Computed values

## orthorhombic Au2RbCsTe2 (Pmm2), 1/1 SL
LDA results
remark: doubtful: it includes the strain energy of another functional's geometry
formation enthalpy: -0.6 eV atom⁻¹